Calculated properties

LaSc3S4 (#221) by SevenNet-0 (machine-learned potential) => E_f -1.8 eV atom⁻¹
MnFeIr6Al4 (C2/m) by r2SCAN => Mn–neighbour distance averaged over the 8 closest atoms 2.622 angstrom, Fe–neighbour distance averaged over the 8 closest atoms 2.589 angstrom